Simulation summary

With DFT (PBEsol), we obtain for Zn3Hg3Se5Te in P3m1 a ΔH_f of -0.37 eV per atom.
Calculations on CdHfO3 in R-3 with RPA@r2SCAN yield a ΔH_f of -2.75 eV per atom.
Calculations on Cd2ZnSeS2 in Cmc2_1 with DFT-LDA (remark: doubtful: it includes the strain energy of another functional's geometry) yield a ΔH_f of -0.67 eV per atom.
With PET-MAD-S 1.6 (machine-learned potential), we obtain for the Ag-Au-In compound AgAu5In2 in I4/mmm a ΔH_f of -0.10 eV per atom.
Calculations on the V-Pd compound V3Pd2 in I4/mmm with rev-vdW-DF2 (remark: doubtful: it includes the strain energy of another functional's geometry) yield a ΔH_f of -0.22 eV per atom.
With DFT (PBEsol), we obtain for ordered MnS0.25Te0.75 in R3m (remark: not the ground state) a ΔH_f of 0.06 eV per atom.
With PET-OMAD-S (machine-learned potential), we obtain for ordered In0.5Ga0.25Al0.25As in P-4m2 a ΔH_f of -0.27 eV per atom.
With DFT-LDA, we obtain for Ti3ZnAl2 in P4/mmm a ΔH_f of -0.37 eV per atom.
Calculations on MgAsSe2Br in C2/m with DFT (PBEsol) yield a ΔH_f of -0.78 eV per atom.
With DFT-LDA, we obtain for Hf6Se5S in P-62m (remark: doubtful: it includes the strain energy of another functional's geometry) a ΔH_f of -1.29 eV per atom.
With vdW-DF3-opt2, we obtain for scandium sulfide (Sc2S3) in Fddd (remark: doubtful: it includes the strain energy of another functional's geometry) a ΔH_f of -2.13 eV per atom. Experimentally, it has a formation enthalpy of -1171.5 kJ/mol (298 K).
Calculations on Sr2FeO2Cl2 in I4/mmm with DFT (r2SCAN) yield a ΔH_f of -2.47 eV per atom.